Simulation summary

Si substituting for C close to the interface of SiO2 with the polar 4H-SiC surfaces (in 4H-SiC, 6.4 Å from Si-face SiO2/4H-SiC(0001) interface 1, site coordinated by 4 Si) was studied in TASK (remark: one site in one model; shallow levels aren't counted), where its thermodynamically stable charge state with E_F at the 4H-SiC valence band maximum equals 1 e and its stable charge state at the CBM of 4H-SiC equals 0.00 e.